r²SCAN run on Y₃Ag₂In₃ in P6̄2m finished: real part of the dielectric function at 633 nm = -6.4, imaginary part of the dielectric function at 633 nm = 14